First-principles data

Crystal	Space group	System	Functional	Remark	Electron affinity [eV]
wurtzite cadmium oxide(112̄0) slab	-	thickness t = 5.5 Å	r²SCAN+rVV10	-	4.80
Sr-122 (SrFe₂As₂)	I4/mmm	(101)-oriented surface, thickness t = 3.7 Å	PW91	doubtful	4.20
trirutile magnesium tantalate(001) slab	-	thickness t = 9.2 Å	LDA	-	5.38
Ga₂NAs(112̄0) slab	R3m	thickness t = 3.6 Å	GGA-PBE	-	3.09
Cd₄HgS₅(112̄0) slab	R3m	thickness t = 6.3 Å	GGA-PBE	-	4.31
indium arsenide (InAs)	-	(110)-oriented film, approximately 11 Å thick, with Sb on the outermost As sites	SCAN	-	4.02
M'-yttrium tantalate(010) slab	P2/c	thickness t = 16.3 Å	GGA-PBEsol	-	3.52
MgZn₃O₄(100) slab	Imm2	thickness t = 5.2 Å	GGA-PBEsol	-	4.05
W3MoS6Se2	Cm	sheet, 1 layer	optB88-vdW	doubtful	4.01
Ga₄P₂AsSb(112̄0) slab	R3m	thickness t = 10.0 Å	GGA-PBEsol	-	4.30
Si₂CGe(112̄0) slab	P3m1	thickness t = 3.5 Å	GGA-PBE	-	4.36
Os₂P₂NCl(010) slab	Pc	thickness t = 5.6 Å	HSE	-	4.67